Calculations on CsK2CdF5 [Immm] with PBEsol (remark: without LO-TO splitting) yield a highest-frequency Γ mode without LO–TO splitting of 443 cm⁻¹.